BeSiAs2 (110) surface [Pna2_1, #33] by r2SCAN meta-GGA -> surface energy 0.72 J/m2
La2Pd3Ga2 intermetallic [Cmcm, #63], (010)-oriented surface by r2SCAN meta-GGA -> surface energy 1.07 J/m2
PbTi2O6 (lead titanium oxide) [C2/m, #12], (20-1)-oriented surface by r2SCAN meta-GGA -> surface energy 0.94 J/m2
Mg3MoO6 [R3], (0001) surface by r2SCAN meta-GGA -> surface energy 0.97 J/m2
Cd6ZnSb2Te4 (10-2) surface [P2_1/c, #14] by r²SCAN+rVV10 -> surface energy 0.59 J/m2
ordered Cd0.8Zn0.2O (150) surface [Cmc2_1, #36] by r²SCAN+rVV10 -> surface energy 1.16 J/m2
TaW4Pt7 intermetallic [C2, #5], (001)-oriented surface by r2SCAN meta-GGA -> surface energy 2.08 J/m2
NaSr5Zn6O12 (sodium strontium zinc oxide) [P2_1, #4], (20-1)-oriented surface by r2SCAN meta-GGA -> surface energy 0.96 J/m2